Simulation summary

* B2CV6 (R-3, No. 148): r2SCAN-L (remark: doubtful: the cell and its end members may not have kept one structure) ΔH_mix relative to CV2 (P-3m1) and BV2 (P-3m1) 3.831 meV/atom